Computed values

Compound; Symmetry; System; Theory; Remark; Result; experimental value
monoclinic MgCd5Sn6As12; C2; -; the study of doping limits (r2SCAN, against HSE06's band edges); -; "E_pin(p-type) − E_VBM 0.09 eV; upper limit of the Fermi level under n-type doping, measured down from the CBM -0.76 eV"; -
rhombohedral Zr3C2Te; R-3m; -; r2SCAN; -; "D_calc 7.17 g/cm^3; energy above the lowest-energy combination of other phases 26 meV atom⁻¹; atomisation energy per atom 6.77 eV atom⁻¹; electronic DOS g(EF) 0.22 per eV per atom"; -
tetragonal La3Ta3N8; P4/mmm; -; r2SCAN; -; cell volume per atom 14 Å³ per atom; -
Zr34Mo2O37; Amm2; -; r2SCAN; -; formation energy per atom -2.8 eV atom⁻¹; -
orthorhombic SnGe2; Imm2; silicon dissolved at low concentration; r2SCAN; -; "ΔH_sol(Si on Ge site) 0.08 eV; heat of solution of silicon on the germanium sublattice at the solubility limit 0.08 eV; volume change per Si atom substituting for Ge -4.3 Å^3"; -
B9C2N9; Pm; -; r2SCAN+rVV10; -; "G 103 GPa; Young's modulus E 252 GPa"; -
Ni3ZnC; Pm-3m; (310) surface, no spin; r2SCAN; -; E_surf 1.9 J m-2; -
hexagonal YAgO2; P63/mmc; -; r2SCAN; -; "G 31 GPa; Young's modulus E 84 GPa"; -
monoclinic CaBiMgTaO6; P21; -; r2SCAN; -; compression modulus 152 GPa; -
triclinic Na7Pr16InAlRu7O48; P-1; -; r2SCAN; -; cell volume per atom 13 Å³ per atom; -
triclinic Cs24Sn7Sb2Te23; P1; non-spin-polarized; HSEsol; -; theoretical electronic band gap 0.5 eV; -
orthorhombic Zn2AlAsSe2; C222; -; r2SCAN; -; cell volume per atom 23 Å³ per atom; -
AgBi5Ta4O18; Cm; (13-1) surface; r2SCAN; -; E_surf 1.0 J m-2; -
tetragonal Ra3SiO5; I4/mcm; -; r2SCAN; -; "EST (hole) 0.48 eV; self-trapped hole (STH) level above Ev 1.23 eV"; -
orthorhombic LaCdTiNbO7; Imma; ion: O, by: vacancy, directions: 1; a learned potential (on structures that it relaxed and DFT didn't); -; diffusion barrier of oxygen vacancies along the easiest route, computed with a machine-learning force field (MLFF) 0.72 eV; -
PbNb8O21; P2/c; -; HSE06; -; theoretical electronic band gap 3.8 eV; -
tetragonal ZnAl2GeAs4; I-4; -; HSE06; -; theoretical electronic band gap 1.3 eV; -
monoclinic SrCaNd2Ga2O8; P21; -; r2SCAN, over all directions; -; electron effective mass 0.72 mₑ; -
rhombohedral MgNiGe3O8; R-3m; -; r2SCAN; -; "maximum magnetic moment on an individual atom 1.67 Bohr magnetons; saturation magnetic polarisation Js 0.00 T; FM stabilisation energy against the most favourable competing order -9 meV per magnetic atom"; -
LaSn; I41/amd; -; r2SCAN; -; ΔE for the lowest-energy site swap of two unlike atoms 3.42 eV; -
orthorhombic CuHgSiPS2; C2221; -; HSE06; -; formation energy per atom -0.4 eV atom⁻¹; -
triclinic CaHf15O31; P1; (11-3) surface; r2SCAN; -; E_surf 1.2 J m-2; -
WC-type NbN; -; -; r2SCAN; -; "G 225 GPa; Young's modulus E 551 GPa"; "NbN (phase not stated): shear modulus 156 GPa (isotropic average); NbN (ε, hexagonal, P63/mmc): Young's modulus 480 GPa"
orthorhombic BiGaO3; Cmc21; (110) surface; r2SCAN; -; ionisation energy 6.2 eV; -
trigonal Mg2Ni2Ta2O9; P-3c1; -; r2SCAN+U; -; "G 81 GPa; Young's modulus E 210 GPa"; -
trigonal Na2BaBi3TcO13; P-3; -; vdW-DF-cx; -; net magnetic moment μ 0.0 μB/atom; -
LaCu7In6O14; R-3; (12-32) surface; r2SCAN; -; E_surf 0.7 J m-2; -
B-Nb2O5; C2/c; -; derived from HSE06, and from the study of self-trapping (r2SCAN, with the carrier's self-interaction removed), with any spin-orbit correction; -; theoretical separation of the self-trapped hole level from the CBM (any SOC correction included in the gap) 2.63 eV; -
triclinic Cr5Si2O12; P-1; -; r2SCAN+U+rVV10; -; barrier height for layer gliding 3.89 meV/Å²; -
tetragonal K4Ba4Bi4HfSn3O24; I-42m; -; r2SCAN; -; cell volume per atom 14 Å³ per atom; -
tetragonal Cu15Sb4BSe20; I-4; (310) surface, slab: large; r2SCAN; -; "r²SCAN adsorption energy of H2O -0.53 eV; r²SCAN adsorption energy of NH3 -1.38 eV; r2SCAN adsorption energy difference (H2O minus NH3) 0.85 eV"; -
Rb2Zn2BeSe4; Ibam; (001) surface; r2SCAN; may be polar; E_surf 1.0 J m-2; -